Calculated properties

wurtzite GaN [P63mc], interstitial F next to interstitial H, charge +1, spin 1/2, about C1 symmetry, nucleus: Ga with 4 N at 1.89 to 1.94 Å, 1.89 Å from the atom with the most spin by r2SCAN on HSE06 geometries (remark: a lower, rearranged state exists; the isotropic part lacks core polarization; in a test radical the isotropic part was over 25% off the all-electron value) -> isotropic hyperfine parameter a(⁶⁹Ga) -86.6 MHz, axial hyperfine coupling constant b of ⁶⁹Ga (with A∥ = a + 2b) -2.53 MHz